Calculated properties

With HSE06 hybrid DFT, we obtain for hydrogen interstitial close to the amorphous HfO₂/amorphous SiO₂ interface (4.0 Å from interface 2 in a-HfO₂, bonded to 1 O for q = +1 and to 3 Hf for q = -1) (remark: one site in one model; shallow levels aren't counted; its depth differs with its charge) a thermodynamically stable charge state with EF at the valence band maximum of amorphous HfO₂ of 1 e and an equilibrium defect charge in the n-type limit, EF = EC of amorphous HfO₂ of -1 e.